Computed values

With r²SCAN+rVV10, we obtain for K2BaI4 in No. 12 a mean Bader basin volume (K) of 23.4 Å³, a mean Bader basin volume (Ba) of 29.7 Å³ and a mean Bader basin volume (I) of 61.1 Å³. With DFT-r2SCAN, we obtain for cubic Laves phase GdAl2 a mean Bader basin volume (Gd) of 19.6 Å³ and a mean Bader basin volume (Al) of 20.9 Å³. Calculations on Re4Si7 in No. 8 with DFT-r2SCAN yield a mean Bader basin volume (Re) of 17.6 Å³ and a mean Bader basin volume (Si) of 11.5 Å³. With DFT-r2SCAN, we obtain for CaScAl4 in F-43m a mean Bader basin volume (Ca) of 13.6 Å³, a mean Bader basin volume (Sc) of 13.9 Å³ and a mean Bader basin volume (Al) of 22.3 Å³. With DFT-r2SCAN, we obtain for Zr3Ni2Pd2Sb4 in No. 6 a mean Bader basin volume (Zr) of 15.1 Å³, a mean Bader basin volume (Ni) of 14.2 Å³, a mean Bader basin volume (Pd) of 20.6 Å³ and a mean Bader basin volume (Sb) of 26.3 Å³. With DFT-r2SCAN, we obtain for Ag2Al3 in No. 166 a mean Bader basin volume (Ag) of 20.2 Å³ and a mean Bader basin volume (Al) of 13.9 Å³. Calculations on Bi3InSe6 in No. 11 with r²SCAN+rVV10 yield a mean Bader basin volume (Bi) of 24.9 Å³, a mean Bader basin volume (In) of 16.8 Å³ and a mean Bader basin volume (Se) of 32.2 Å³. Calculations on Sr4ZrTi3O12 in No. 123 with DFT-r2SCAN yield a mean Bader basin volume (Sr) of 16.1 Å³, a mean Bader basin volume (Zr) of 9.2 Å³, a mean Bader basin volume (Ti) of 6.8 Å³ and a mean Bader basin volume (O) of 13.1 Å³. With DFT-r2SCAN, we obtain for BaAu2SnSi in No. 129 a mean Bader basin volume (Ba) of 24.9 Å³, a mean Bader basin volume (Au) of 25.8 Å³, a mean Bader basin volume (Sn) of 24.8 Å³ and a mean Bader basin volume (Si) of 16.6 Å³. Calculations on Mg2CoRh9 in No. 123 with DFT-r2SCAN yield a mean Bader basin volume (Mg) of 4.9 Å³, a mean Bader basin volume (Co) of 10.1 Å³ and a mean Bader basin volume (Rh) of 16.3 Å³. With DFT-r2SCAN, we obtain for Sc6RhSe2 in No. 189 a mean Bader basin volume (Sc) of 14.0 Å³, a mean Bader basin volume (Rh) of 36.4 Å³ and a mean Bader basin volume (Se) of 29.8 Å³. With DFT-r2SCAN, we obtain for NiRhIrPt in No. 99 a mean Bader basin volume (Ni) of 9.7 Å³, a mean Bader basin volume (Rh) of 13.1 Å³, a mean Bader basin volume (Ir) of 15.1 Å³ and a mean Bader basin volume (Pt) of 16.0 Å³. Calculations on Zr5In in P-62m with DFT-r2SCAN yield a mean Bader basin volume (Zr) of 22.2 Å³ and a mean Bader basin volume (In) of 27.2 Å³. With DFT-r2SCAN, we obtain for RbV2SbO8 in C2/m a mean Bader basin volume (Rb) of 27.1 Å³, a mean Bader basin volume (V) of 7.8 Å³, a mean Bader basin volume (Sb) of 8.7 Å³ and a mean Bader basin volume (O) of 17.4 Å³. With DFT-r2SCAN, we obtain for CaNi2Al5 in No. 71 a mean Bader basin volume (Ca) of 14.3 Å³, a mean Bader basin volume (Ni) of 30.4 Å³ and a mean Bader basin volume (Al) of 11.6 Å³. With r²SCAN+U, we obtain for CaBiNiO5 in P21/c a mean Bader basin volume (Ca) of 12.8 Å³, a mean Bader basin volume (Bi) of 13.9 Å³, a mean Bader basin volume (Ni) of 9.2 Å³ and a mean Bader basin volume (O) of 16.8 Å³.